| compound | space group | system | method | remark | result |
|---|---|---|---|---|---|
| TaN | P-62m | Br trapped at a vacancy of N, Br next to 5 Ta and 6 N, including the vacancy's formation, Br taken from Br2 gas, removed N referred to the pure element | PBEsol on rescaled r2SCAN geometries | not checked against measurements | E_sol (no ZPE) 8.81 eV; zero-point-corrected dissolution energy (zero-point term from r²SCAN) 8.85 eV |
| an extra Ga atom in amorphous MoN | - | relaxed from the largest voids, mean over sites | RPBE on r2SCAN geometries | not checked against measurements; a learned potential made the glass | insertion energy relative to bulk Ga 0.70 eV |
| interstitial W in amorphous Ta3N5 | - | +4 charge state, Fermi level at the middle of the gap, averaged over supercells using the most stable site in each | DD-PBE0 on r2SCAN geometries | not checked against measurements; a learned potential made the glass; charge or spin leaves the guest in some cells; the glass settled further in some cells; an electronic state is unsure | solution energy with a gas-phase W atom as reference -11.65 eV |
| interstitial Co impurity in hydrogenated silicon carbonitride dielectric (amorphous SiCN:H, [H] = 21 at.%) | - | q = 0, average of the lowest-energy sites of the cells | r2SCAN+rVV10 on r2SCAN geometries | not checked against measurements; the glass is a bond-switching model; the guest binds to a flaw of the glass in some cells; the glass settled further in some cells | insertion energy relative to bulk Co 0.79 eV; solution energy with a gas-phase Co atom as reference -4.11 eV |